Relaxed structures from a DFT study of Sn on Si's site at the C core of the basal 90° Shockley partial in SiC (P63mc)

They can include metastable forms and reference structures, such as a clean host or a free molecule. Learned potentials proposed many of the starting structures, and made any amorphous part.

The defect in the dipole's cell (C448Si447Sn, charge -2), relaxed in r2SCAN:
896
Lattice="19.5304 -20.1947 -1.4829 17.7455 20.1947 1.5496 0 0 12.3107" pbc="T T T"
C 7.011 -2.986 -0.084
Si 5.332 -2.259 -0.098
C 19.105 -17.969 -0.01
Si 20.895 -17.345 -0.021
C 15.694 -15.424 0.01
C 20.985 -15.45 0
Si 17.462 -14.803 0.009
Si 22.775 -14.823 0.001
C 17.502 -12.907 0.022
C 22.816 -12.917 0.023
Si 15.736 -12.28 0.026
Si 21.042 -12.283 0.024
Si 26.385 -12.293 0.041
C 10.43 -10.421 0.029
C 15.738 -10.398 0.038
C 21.053 -10.388 0.038
C 26.397 -10.381 0.047
Si 13.963 -9.785 0.039
Si 19.273 -9.758 0.041
Si 24.618 -9.734 0.044
C 8.648 -7.957 0.006
Si 10.421 -7.365 0.039
C 31.817 -5.312 0.041
Si 6.935 -4.86 -0.032
Si 28.182 -4.548 0.046
C 33.746 -2.81 0.02
C 28.172 -2.583 0.034
Si 31.972 -2.14 0.02
C 13.942 -7.904 0.052
C 19.25 -7.863 0.055
C 24.616 -7.822 0.053
C 29.974 -7.813 0.053
Si 15.697 -7.262 0.058
Si 21.023 -7.226 0.055
Si 26.401 -7.159 0.054
C 10.412 -5.514 0.062
C 15.644 -5.378 0.077
C 20.966 -5.337 0.067
C 26.385 -5.246 0.059
Si 12.139 -4.826 0.08
Si 17.393 -4.728 0.076
Si 22.738 -4.684 0.066
C 12.082 -2.94 0.125
C 17.276 -2.836 0.092
C 22.613 -2.796 0.077
Si 15.484 -2.222 0.109
Si 20.792 -2.183 0.081
Si 26.209 -2.049 0.074
C 15.257 -0.336 0.133
C 20.556 -0.302 0.087
C 25.782 -0.222 0.12
Si 18.764 0.322 0.096
Si 24.024 0.36 0.092
Si 10.316 -2.423 0.15
Si 13.439 0.276 0.183
C 9.892 -0.597 0.441
C 8.301 -0.568 1.103
Si 7.888 -2.4 1.442
C 2.925 -0.322 1.425
Si 4.743 0.288 1.371
C 4.902 2.183 1.423
Si 6.725 2.767 1.419
Si 18.243 -17.334 1.532
C 23.656 -15.469 1.536
C 18.332 -15.44 1.545
Si 20.11 -14.811 1.543
Si 7.768 -7.358 1.539
C 7.78 -5.5 1.523
C 4.434 -2.884 1.45
Si 2.711 -2.218 1.46
C 34.894 -0.291 1.54
C 29.664 -0.183 1.501
Si 36.686 0.332 1.532
Si 31.423 0.382 1.533
C 10.606 2.022 1.503
C 31.595 2.276 1.55
Si 33.358 2.879 1.55
C 6.819 4.682 1.492
Si 8.62 5.336 1.544
C 8.63 7.255 1.54
C 12.21 9.792 1.548
Si 10.431 10.456 1.542
C 15.802 12.311 1.536
C 21.1 12.28 1.536
Si 17.585 12.932 1.532
Si 22.872 12.88 1.536
Si 12.244 12.986 1.534
C 17.647 14.824 1.515
C 22.909 14.758 1.514
Si 19.435 15.45 1.507
Si 14.101 15.491 1.518
C 19.557 17.347 1.479
Si 17.812 17.995 1.488
Si 14.832 -14.782 1.552
C 14.86 -12.895 1.563
C 20.154 -12.911 1.56
C 25.491 -12.935 1.575
Si 13.091 -12.28 1.565
Si 18.383 -12.283 1.563
Si 23.713 -12.287 1.567
C 13.089 -10.41 1.574
C 18.39 -10.393 1.577
C 23.725 -10.382 1.579
Si 11.314 -9.815 1.571
Si 16.614 -9.767 1.58
Si 21.942 -9.749 1.58
Si 27.291 -9.729 1.589
C 11.303 -7.95 1.579
C 16.589 -7.877 1.594
C 21.928 -7.847 1.592
C 27.297 -7.806 1.592
Si 13.054 -7.304 1.593
Si 18.352 -7.242 1.596
Si 23.707 -7.198 1.593
Si 29.081 -7.15 1.59
C 13.02 -5.429 1.616
C 18.294 -5.356 1.611
C 23.663 -5.305 1.603
C 29.095 -5.223 1.585
Si 9.543 -4.924 1.603
Si 14.754 -4.757 1.62
Si 20.054 -4.711 1.609
Si 25.446 -4.63 1.602
Si 30.927 -4.646 1.578
C 14.655 -2.865 1.647
C 19.929 -2.82 1.62
C 31.009 -2.755 1.565
C 25.343 -2.742 1.613
Si 18.126 -2.201 1.63
Si 34.673 -2.182 1.554
Si 23.484 -2.145 1.616
Si 29.212 -2.02 1.559
C 17.911 -0.317 1.639
C 23.181 -0.277 1.629
Si 21.404 0.336 1.625
C 15.94 2.202 1.634
C 21.243 2.23 1.611
C 26.428 2.382 1.599
Si 12.336 2.767 1.618
Si 17.705 2.837 1.619
Si 22.99 2.869 1.604
Si 28.166 3.002 1.56
C 12.24 4.677 1.599
C 17.616 4.727 1.595
C 22.92 4.759 1.589
C 28.18 4.864 1.567
Si 14.026 5.336 1.593
Si 19.383 5.363 1.589
Si 24.67 5.417 1.583
Si 29.948 5.44 1.566
C 13.995 7.244 1.572
C 19.34 7.258 1.573
C 24.643 7.295 1.574
C 29.956 7.316 1.574
Si 12.211 7.883 1.564
Si 17.562 7.88 1.571
Si 22.873 7.886 1.572
Si 28.18 7.91 1.574
C 17.552 9.771 1.555
C 22.857 9.762 1.559
Si 15.778 10.411 1.551
Si 21.091 10.392 1.553
Si 26.398 10.371 1.566
C 9.557 -3.093 1.668
Si 12.875 -2.271 1.671
C 12.594 -0.392 1.749
Si 16.107 0.307 1.662
Si 26.642 0.512 1.676
Si 10.739 0.16 1.855
Si 7.435 0.172 2.751
C 5.589 -0.384 2.885
Si 6.934 -4.858 3.047
C 7.008 -2.982 2.996
Si 5.321 -2.269 2.98
Si 2.069 0.319 2.977
Si 28.801 0.531 3.027
C 7.478 2.044 2.958
C 2.233 2.212 2.997
Si 4.039 2.828 2.984
Si 5.928 5.341 3.034
Si 22.069 15.415 3.044
C 16.902 17.362 3.033
C 19.105 -17.969 3.068
Si 20.895 -17.345 3.06
C 15.694 -15.424 3.088
C 20.985 -15.45 3.078
Si 17.462 -14.803 3.087
Si 22.775 -14.823 3.08
C 17.502 -12.907 3.1
C 22.816 -12.917 3.101
Si 15.737 -12.28 3.103
Si 21.042 -12.283 3.102
Si 26.384 -12.292 3.124
C 10.43 -10.421 3.107
C 15.738 -10.398 3.116
C 21.053 -10.388 3.116
C 26.397 -10.381 3.125
Si 13.963 -9.785 3.116
Si 19.273 -9.759 3.119
Si 24.618 -9.734 3.121
C 8.649 -7.957 3.083
C 13.942 -7.904 3.13
C 19.25 -7.863 3.132
C 24.615 -7.821 3.13
C 29.975 -7.813 3.131
Si 10.421 -7.364 3.117
Si 15.697 -7.263 3.136
Si 21.023 -7.226 3.133
Si 26.401 -7.159 3.132
C 10.413 -5.513 3.139
C 20.966 -5.337 3.145
C 31.817 -5.312 3.119
C 26.385 -5.246 3.137
Si 22.738 -4.684 3.144
Si 28.182 -4.548 3.123
C 33.746 -2.81 3.098
C 28.172 -2.583 3.112
Si 31.972 -2.14 3.098
C 32.263 -0.26 3.075
Si 34.043 0.348 3.08
C 34.212 2.24 3.087
C 23.858 2.257 3.144
C 29.011 2.398 3.092
Si 20.359 2.849 3.148
Si 25.574 2.948 3.137
Si 30.763 2.932 3.091
C 14.937 4.711 3.138
C 20.275 4.738 3.131
C 9.527 4.817 3.111
C 25.546 4.823 3.123
C 30.817 4.815 3.102
Si 11.337 5.343 3.126
Si 16.714 5.354 3.131
Si 22.035 5.376 3.126
Si 27.303 5.452 3.109
C 11.325 7.254 3.107
C 16.673 7.253 3.112
C 21.996 7.265 3.112
C 27.295 7.321 3.112
Si 9.531 7.884 3.092
Si 14.888 7.877 3.109
Si 20.223 7.88 3.11
Si 25.522 7.901 3.112
C 9.538 9.803 3.082
C 14.883 9.776 3.093
C 20.208 9.766 3.095
C 25.512 9.767 3.105
Si 13.107 10.427 3.088
Si 18.44 10.403 3.091
Si 23.74 10.379 3.096
C 13.129 12.335 3.075
C 18.458 12.298 3.074
C 23.74 12.254 3.08
Si 14.921 12.95 3.072
Si 20.235 12.915 3.071
C 14.98 14.842 3.058
C 20.29 14.803 3.05
Si 16.779 15.467 3.052
C 15.645 -5.379 3.155
Si 12.14 -4.824 3.159
Si 17.393 -4.729 3.154
C 12.086 -2.938 3.203
C 17.276 -2.837 3.17
C 22.613 -2.796 3.155
Si 10.324 -2.406 3.232
Si 15.484 -2.223 3.187
Si 20.792 -2.183 3.159
Si 26.209 -2.049 3.152
C 15.255 -0.336 3.213
C 20.555 -0.302 3.165
C 25.782 -0.222 3.198
Si 18.764 0.321 3.174
Si 24.024 0.36 3.17
C 13.248 2.166 3.193
C 18.602 2.215 3.159
Sn 9.518 2.675 3.178
Si 15.025 2.817 3.171
Si 13.433 0.27 3.266
C 9.909 -0.56 3.533
C 8.31 -0.555 4.173
C 4.434 -2.883 4.534
Si 7.892 -2.393 4.519
Si 2.711 -2.218 4.54
C 2.926 -0.322 4.508
Si 4.744 0.287 4.456
C 4.901 2.182 4.528
Si 6.721 2.763 4.531
Si 18.242 -17.333 4.611
C 23.655 -15.468 4.615
C 18.332 -15.44 4.623
Si 14.832 -14.781 4.629
Si 20.11 -14.811 4.621
C 14.86 -12.895 4.641
C 20.153 -12.911 4.638
Si 13.091 -12.28 4.642
Si 18.383 -12.283 4.641
Si 23.711 -12.288 4.645
Si 11.314 -9.815 4.648
Si 7.768 -7.357 4.616
C 7.781 -5.499 4.599
C 31.009 -2.755 4.642
Si 34.673 -2.182 4.632
Si 29.212 -2.02 4.637
C 34.894 -0.291 4.618
C 29.664 -0.183 4.579
Si 36.686 0.332 4.61
Si 31.423 0.382 4.61
C 31.595 2.276 4.628
Si 33.358 2.879 4.628
Si 28.166 3.002 4.638
C 6.819 4.679 4.57
C 28.18 4.864 4.644
Si 8.618 5.338 4.649
Si 29.948 5.44 4.643
C 8.629 7.256 4.643
Si 12.21 7.883 4.647
Si 17.562 7.88 4.649
Si 22.873 7.887 4.649
C 12.21 9.792 4.631
C 17.552 9.771 4.633
C 22.857 9.762 4.637
Si 15.778 10.411 4.629
Si 21.091 10.393 4.631
Si 26.399 10.371 4.644
Si 10.431 10.456 4.622
C 15.802 12.311 4.614
C 21.101 12.28 4.613
Si 17.585 12.932 4.61
Si 22.872 12.881 4.614
Si 12.244 12.986 4.612
C 17.647 14.823 4.593
C 22.909 14.759 4.592
Si 19.435 15.449 4.586
Si 14.101 15.491 4.596
C 19.557 17.346 4.558
Si 17.812 17.995 4.566
C 18.012 19.891 4.55
C 25.487 -12.939 4.654
C 13.089 -10.41 4.652
C 18.39 -10.393 4.655
C 23.726 -10.383 4.657
Si 16.614 -9.767 4.657
Si 21.942 -9.749 4.658
Si 27.292 -9.73 4.668
C 11.303 -7.95 4.656
C 16.588 -7.877 4.672
C 21.928 -7.848 4.67
C 27.298 -7.807 4.67
Si 13.054 -7.304 4.67
Si 18.352 -7.242 4.674
Si 23.707 -7.199 4.671
Si 29.081 -7.151 4.669
C 13.02 -5.429 4.694
C 18.294 -5.356 4.689
C 23.664 -5.306 4.68
C 29.095 -5.224 4.663
Si 9.543 -4.922 4.678
Si 14.755 -4.758 4.699
Si 20.054 -4.711 4.687
Si 25.446 -4.63 4.68
Si 30.927 -4.646 4.656
C 9.559 -3.088 4.741
C 14.656 -2.866 4.726
C 19.929 -2.82 4.698
C 25.343 -2.742 4.691
Si 18.126 -2.201 4.708
Si 23.484 -2.145 4.694
C 17.911 -0.317 4.717
C 23.181 -0.277 4.706
Si 16.108 0.307 4.741
Si 21.404 0.336 4.702
C 15.941 2.202 4.713
C 21.243 2.23 4.688
C 26.428 2.382 4.676
Si 12.347 2.765 4.749
Si 17.705 2.837 4.696
Si 22.99 2.869 4.682
C 12.238 4.675 4.675
C 17.616 4.727 4.673
C 22.92 4.759 4.666
Si 14.025 5.335 4.673
Si 19.384 5.363 4.667
Si 24.67 5.417 4.661
C 13.995 7.244 4.652
C 19.34 7.258 4.651
C 24.643 7.295 4.652
C 29.956 7.316 4.652
Si 28.18 7.91 4.652
Si 12.876 -2.272 4.753
C 12.594 -0.396 4.838
Si 26.642 0.512 4.753
C 10.621 2.025 4.892
Si 10.738 0.148 4.999
Si 7.493 0.204 5.826
C 5.62 -0.362 5.96
C 7.687 2.105 6.041
C 19.104 -17.969 6.147
Si 20.894 -17.344 6.139
Si 6.935 -4.858 6.123
C 7.012 -2.983 6.071
Si 5.333 -2.258 6.057
Si 2.069 0.32 6.057
Si 28.801 0.531 6.104
C 2.231 2.213 6.08
Si 4.036 2.828 6.071
Si 5.927 5.339 6.113
Si 20.235 12.915 6.149
C 14.98 14.842 6.136
C 20.29 14.804 6.129
Si 22.069 15.416 6.124
Si 16.779 15.467 6.13
C 16.902 17.362 6.111
C 15.694 -15.423 6.166
C 20.985 -15.449 6.156
Si 17.462 -14.802 6.164
Si 22.775 -14.822 6.158
C 17.502 -12.907 6.178
C 22.815 -12.917 6.18
Si 15.736 -12.28 6.181
Si 21.041 -12.283 6.18
Si 26.389 -12.305 6.199
C 10.43 -10.421 6.184
C 15.737 -10.398 6.193
C 21.053 -10.388 6.194
C 26.401 -10.389 6.203
Si 13.963 -9.785 6.194
Si 19.273 -9.758 6.196
Si 24.62 -9.738 6.199
C 8.648 -7.957 6.161
C 13.942 -7.904 6.208
C 19.25 -7.863 6.21
C 24.617 -7.824 6.208
C 29.975 -7.814 6.209
Si 10.421 -7.364 6.194
Si 15.697 -7.262 6.214
Si 21.023 -7.226 6.211
Si 26.401 -7.16 6.21
C 10.412 -5.513 6.216
C 15.645 -5.378 6.233
C 20.966 -5.337 6.223
C 31.817 -5.312 6.197
C 26.385 -5.247 6.215
Si 12.14 -4.827 6.237
Si 17.393 -4.728 6.232
Si 22.738 -4.684 6.222
Si 28.182 -4.548 6.201
C 17.276 -2.837 6.248
C 22.613 -2.797 6.232
C 33.746 -2.81 6.175
C 28.172 -2.583 6.19
Si 20.792 -2.183 6.237
Si 31.972 -2.14 6.176
Si 26.209 -2.049 6.23
C 20.556 -0.302 6.243
C 32.263 -0.26 6.152
Si 34.043 0.348 6.157
Si 24.024 0.36 6.247
C 18.603 2.216 6.237
C 34.211 2.241 6.164
C 23.859 2.257 6.222
C 29.011 2.398 6.169
Si 20.359 2.849 6.226
Si 25.575 2.948 6.215
Si 30.762 2.932 6.169
C 9.53 4.629 6.191
C 14.94 4.712 6.217
C 20.275 4.738 6.208
C 25.546 4.823 6.201
C 30.817 4.815 6.18
Si 11.323 5.304 6.205
Si 16.715 5.355 6.209
Si 22.036 5.376 6.203
Si 27.303 5.452 6.186
C 11.311 7.229 6.183
C 16.673 7.254 6.19
C 21.996 7.265 6.19
C 27.296 7.321 6.189
Si 9.532 7.887 6.175
Si 14.888 7.877 6.188
Si 20.223 7.88 6.187
Si 25.522 7.901 6.189
C 9.54 9.804 6.162
C 14.884 9.775 6.171
C 20.208 9.766 6.172
C 25.512 9.767 6.183
Si 13.107 10.427 6.167
Si 18.44 10.403 6.169
Si 23.74 10.379 6.174
C 13.129 12.335 6.154
C 18.459 12.298 6.152
C 23.74 12.255 6.157
Si 14.921 12.95 6.15
C 12.085 -2.941 6.282
Si 10.321 -2.422 6.316
Si 15.485 -2.222 6.266
C 15.258 -0.337 6.293
C 25.782 -0.222 6.276
Si 13.441 0.274 6.348
Si 18.764 0.321 6.252
C 13.279 2.169 6.287
Si 9.562 2.687 6.263
Si 15.039 2.819 6.257
C 9.901 -0.593 6.618
C 8.311 -0.566 7.255
Si 4.759 0.292 7.53
C 4.439 -2.878 7.609
Si 7.89 -2.398 7.598
Si 2.715 -2.215 7.617
C 2.935 -0.319 7.583
C 4.937 2.185 7.592
Si 6.776 2.77 7.595
C 6.821 4.68 7.649
C 19.557 17.347 7.637
Si 17.812 17.995 7.645
C 18.012 19.891 7.629
Si 18.24 -17.333 7.688
C 23.658 -15.468 7.691
C 18.331 -15.439 7.7
Si 14.832 -14.781 7.707
Si 20.109 -14.81 7.698
C 14.86 -12.895 7.718
C 20.153 -12.91 7.715
C 25.49 -12.94 7.731
Si 13.091 -12.28 7.72
Si 18.383 -12.283 7.719
Si 23.713 -12.288 7.722
C 13.089 -10.41 7.73
C 18.389 -10.393 7.733
C 23.727 -10.384 7.735
Si 11.313 -9.815 7.726
Si 16.613 -9.767 7.735
Si 21.943 -9.749 7.735
Si 27.293 -9.734 7.745
C 11.303 -7.951 7.733
C 16.588 -7.876 7.75
C 21.928 -7.848 7.747
C 27.298 -7.809 7.747
Si 7.767 -7.359 7.694
Si 13.054 -7.304 7.748
Si 23.708 -7.2 7.748
Si 29.081 -7.151 7.746
C 7.779 -5.502 7.677
C 29.095 -5.224 7.74
Si 30.927 -4.646 7.734
C 31.009 -2.755 7.72
Si 34.673 -2.182 7.71
Si 29.212 -2.02 7.715
C 34.894 -0.29 7.696
C 29.664 -0.183 7.657
Si 36.686 0.333 7.688
Si 31.423 0.382 7.688
C 31.594 2.276 7.705
Si 33.358 2.879 7.705
Si 28.166 3.002 7.715
C 22.921 4.759 7.744
C 28.18 4.864 7.722
Si 8.628 5.294 7.715
Si 14.024 5.334 7.75
Si 19.384 5.364 7.745
Si 24.67 5.417 7.739
Si 29.948 5.44 7.721
C 8.638 7.227 7.709
C 13.993 7.242 7.728
C 19.341 7.258 7.729
C 24.644 7.295 7.73
C 29.956 7.316 7.729
Si 12.206 7.872 7.722
Si 17.562 7.88 7.727
Si 22.873 7.887 7.727
Si 28.18 7.91 7.729
C 12.208 9.785 7.706
C 17.552 9.771 7.71
C 22.857 9.762 7.714
Si 15.779 10.41 7.707
Si 21.091 10.393 7.709
Si 26.398 10.371 7.721
Si 10.432 10.454 7.7
C 15.802 12.311 7.691
C 21.101 12.281 7.691
Si 17.585 12.932 7.688
Si 22.873 12.881 7.692
Si 12.244 12.986 7.69
C 17.647 14.824 7.671
C 22.91 14.759 7.67
Si 14.101 15.491 7.673
Si 19.435 15.45 7.664
Si 18.352 -7.242 7.752
C 13.019 -5.429 7.772
C 18.294 -5.356 7.767
C 23.664 -5.307 7.758
Si 9.541 -4.928 7.758
Si 14.753 -4.756 7.776
Si 20.055 -4.711 7.765
Si 25.446 -4.63 7.757
C 9.554 -3.099 7.823
C 14.651 -2.862 7.803
C 19.93 -2.82 7.776
C 25.343 -2.742 7.769
Si 12.869 -2.264 7.83
Si 18.127 -2.201 7.786
Si 23.484 -2.145 7.771
C 17.913 -0.317 7.796
C 23.182 -0.277 7.784
Si 16.11 0.307 7.82
Si 21.405 0.336 7.78
Si 26.642 0.512 7.831
C 10.514 2.082 7.83
C 15.949 2.202 7.796
C 21.244 2.23 7.766
C 26.428 2.383 7.754
Si 12.313 2.768 7.802
Si 17.71 2.837 7.777
Si 22.991 2.869 7.759
C 12.239 4.673 7.753
C 17.617 4.728 7.751
C 12.579 -0.38 7.911
Si 10.706 0.178 8.051
Si 7.493 0.204 8.905
C 5.621 -0.361 9.039
Si 5.334 -2.257 9.135
Si 2.074 0.321 9.132
C 7.685 2.105 9.123
Si 4.054 2.828 9.14
C 19.104 -17.969 9.221
Si 20.894 -17.344 9.211
C 15.694 -15.424 9.243
C 20.985 -15.449 9.232
Si 17.462 -14.802 9.242
Si 22.775 -14.822 9.233
C 8.648 -7.958 9.239
Si 6.935 -4.859 9.202
C 7.011 -2.985 9.15
C 32.263 -0.26 9.23
Si 34.042 0.348 9.235
Si 28.8 0.531 9.182
C 2.242 2.214 9.152
C 34.21 2.241 9.242
C 29.011 2.398 9.247
Si 30.762 2.932 9.247
Si 5.93 5.338 9.19
Si 9.532 7.875 9.248
C 9.539 9.797 9.237
C 14.884 9.775 9.248
Si 13.107 10.424 9.243
Si 18.441 10.403 9.246
C 13.129 12.333 9.23
C 18.459 12.299 9.229
C 23.74 12.254 9.235
Si 14.921 12.949 9.228
Si 20.236 12.916 9.226
C 14.98 14.842 9.214
C 20.291 14.805 9.206
Si 22.071 15.418 9.2
Si 16.779 15.467 9.207
C 16.902 17.363 9.189
C 17.502 -12.907 9.256
C 22.815 -12.917 9.256
Si 15.736 -12.28 9.259
Si 21.041 -12.283 9.257
Si 26.39 -12.304 9.276
C 10.43 -10.422 9.262
C 15.737 -10.398 9.271
C 21.053 -10.388 9.271
C 26.401 -10.388 9.28
Si 13.963 -9.785 9.272
Si 19.273 -9.758 9.274
Si 24.62 -9.737 9.277
C 13.942 -7.904 9.285
C 19.25 -7.863 9.288
C 24.617 -7.824 9.286
C 29.975 -7.814 9.285
Si 10.421 -7.366 9.272
Si 15.697 -7.262 9.291
Si 21.023 -7.226 9.288
Si 26.401 -7.16 9.287
C 10.413 -5.516 9.294
C 15.644 -5.377 9.31
C 20.967 -5.338 9.3
C 31.817 -5.312 9.274
C 26.385 -5.247 9.292
Si 12.139 -4.825 9.314
Si 17.393 -4.728 9.309
Si 22.738 -4.684 9.3
Si 28.182 -4.548 9.279
C 17.275 -2.836 9.325
C 22.614 -2.797 9.31
C 33.745 -2.81 9.253
C 28.172 -2.583 9.267
Si 15.482 -2.22 9.343
Si 20.793 -2.183 9.314
Si 31.972 -2.14 9.253
Si 26.209 -2.049 9.307
C 20.557 -0.303 9.32
Si 18.766 0.322 9.329
Si 24.024 0.36 9.325
C 13.252 2.17 9.348
C 18.608 2.216 9.315
C 23.858 2.257 9.3
Si 9.547 2.694 9.299
Si 15.028 2.818 9.326
Si 20.362 2.849 9.304
Si 25.574 2.948 9.293
C 9.529 4.63 9.271
C 14.938 4.711 9.293
C 20.276 4.738 9.286
C 25.546 4.823 9.278
C 30.816 4.815 9.257
Si 11.323 5.301 9.283
Si 16.714 5.354 9.286
Si 22.036 5.376 9.281
Si 27.303 5.452 9.264
C 11.312 7.225 9.262
C 16.672 7.253 9.268
C 21.997 7.265 9.267
C 27.296 7.321 9.267
Si 14.887 7.876 9.265
Si 20.224 7.88 9.265
Si 25.522 7.901 9.267
C 20.209 9.766 9.25
C 25.512 9.767 9.26
Si 23.74 10.378 9.252
C 12.083 -2.938 9.359
Si 10.319 -2.417 9.387
C 15.253 -0.335 9.368
C 25.782 -0.222 9.353
Si 13.431 0.277 9.421
C 9.896 -0.584 9.684
C 8.309 -0.564 10.334
Si 4.758 0.292 10.607
C 4.439 -2.878 10.686
Si 7.89 -2.398 10.675
Si 2.714 -2.215 10.694
C 2.934 -0.319 10.66
C 29.664 -0.183 10.735
C 4.936 2.185 10.669
Si 6.776 2.77 10.672
C 6.821 4.68 10.727
C 17.647 14.824 10.748
C 22.909 14.759 10.747
Si 19.436 15.451 10.741
C 19.559 17.348 10.713
Si 17.814 17.996 10.722
C 18.015 19.892 10.705
Si 18.242 -17.333 10.765
C 23.655 -15.468 10.767
C 18.332 -15.44 10.777
Si 14.832 -14.781 10.785
Si 20.11 -14.811 10.775
C 14.86 -12.895 10.796
C 20.153 -12.911 10.793
C 25.487 -12.938 10.807
Si 13.091 -12.28 10.798
Si 18.383 -12.283 10.796
Si 23.712 -12.287 10.799
C 13.089 -10.41 10.808
C 18.39 -10.393 10.81
C 23.726 -10.383 10.812
Si 11.314 -9.815 10.804
Si 16.614 -9.767 10.813
Si 21.942 -9.749 10.813
Si 27.292 -9.73 10.822
C 11.303 -7.951 10.812
C 16.588 -7.876 10.827
C 21.928 -7.847 10.825
C 27.298 -7.807 10.824
Si 7.767 -7.359 10.771
Si 13.054 -7.304 10.826
Si 18.352 -7.242 10.829
Si 23.708 -7.199 10.826
Si 29.081 -7.151 10.823
C 7.779 -5.502 10.755
C 13.019 -5.429 10.848
C 18.294 -5.355 10.844
C 23.664 -5.306 10.835
C 29.095 -5.224 10.818
Si 9.542 -4.928 10.833
Si 20.054 -4.711 10.842
Si 25.446 -4.63 10.835
Si 30.927 -4.646 10.811
C 31.009 -2.755 10.798
C 25.343 -2.742 10.846
Si 34.673 -2.182 10.787
Si 23.484 -2.145 10.849
Si 29.212 -2.02 10.792
C 34.894 -0.29 10.773
Si 36.686 0.333 10.764
Si 31.423 0.382 10.766
C 21.244 2.23 10.844
C 31.594 2.276 10.783
C 26.428 2.383 10.832
Si 17.709 2.837 10.85
Si 22.991 2.869 10.838
Si 33.358 2.879 10.783
Si 28.166 3.002 10.793
C 12.239 4.674 10.831
C 17.617 4.728 10.828
C 22.921 4.759 10.822
C 28.18 4.864 10.8
Si 8.628 5.294 10.792
Si 14.024 5.334 10.827
Si 19.384 5.364 10.822
Si 24.67 5.417 10.817
Si 29.948 5.44 10.799
C 8.638 7.227 10.785
C 13.993 7.242 10.806
C 19.341 7.258 10.806
C 24.644 7.295 10.807
C 29.956 7.316 10.807
Si 12.206 7.872 10.799
Si 17.562 7.88 10.803
Si 22.873 7.886 10.805
Si 28.18 7.91 10.807
C 12.208 9.785 10.783
C 17.552 9.772 10.788
C 22.857 9.762 10.792
Si 15.779 10.41 10.784
Si 21.091 10.393 10.787
Si 26.398 10.371 10.799
Si 10.432 10.454 10.774
C 15.802 12.311 10.769
C 21.101 12.281 10.769
Si 17.586 12.932 10.765
Si 22.872 12.881 10.769
Si 12.244 12.986 10.767
Si 14.101 15.491 10.751
Si 14.752 -4.755 10.854
C 9.555 -3.099 10.895
C 14.65 -2.862 10.881
C 19.93 -2.82 10.853
Si 12.867 -2.264 10.906
Si 18.126 -2.201 10.863
C 17.912 -0.317 10.872
C 23.182 -0.277 10.862
Si 16.109 0.308 10.895
Si 21.405 0.336 10.858
Si 26.642 0.512 10.909
C 10.511 2.083 10.859
C 15.947 2.202 10.864
Si 12.311 2.769 10.87
C 12.577 -0.379 10.988
Si 10.705 0.18 11.119
Si 7.489 0.203 11.984
C 5.617 -0.363 12.118
Si 2.069 0.32 12.207
C 7.683 2.105 12.203
C 2.231 2.213 12.224
Si 4.035 2.828 12.209
C 32.263 -0.26 12.307
Si 34.043 0.348 12.312
Si 28.8 0.53 12.26
C 34.211 2.241 12.319
C 29.011 2.398 12.325
Si 9.558 2.688 12.342
Si 30.762 2.932 12.325
C 30.817 4.815 12.335
Si 5.927 5.34 12.266
Si 27.303 5.452 12.342
C 11.311 7.23 12.341
C 16.674 7.254 12.345
C 21.996 7.265 12.345
C 27.296 7.321 12.345
Si 9.532 7.887 12.32
Si 14.888 7.877 12.341
Si 20.223 7.88 12.343
Si 25.522 7.901 12.345
C 9.54 9.804 12.312
C 14.884 9.775 12.325
C 20.208 9.766 12.328
C 25.512 9.767 12.338
Si 13.107 10.427 12.319
Si 18.44 10.403 12.324
Si 23.74 10.378 12.329
C 13.129 12.335 12.307
C 18.459 12.299 12.307
C 23.74 12.253 12.313
Si 14.921 12.95 12.305
Si 20.235 12.916 12.304
C 14.98 14.842 12.291
C 20.291 14.805 12.284
Si 22.071 15.418 12.278
Si 16.779 15.467 12.285
C 16.902 17.363 12.265
C 13.274 2.172 12.41
C 18.603 2.216 12.392
C 23.859 2.257 12.378
Si 15.036 2.82 12.396
Si 20.359 2.849 12.382
Si 25.575 2.948 12.37
C 9.53 4.631 12.351
C 14.94 4.713 12.37
C 20.275 4.738 12.364
C 25.546 4.823 12.356
Si 11.323 5.304 12.361
Si 16.715 5.355 12.364
Si 22.036 5.376 12.359
C 18.012 19.891 13.782
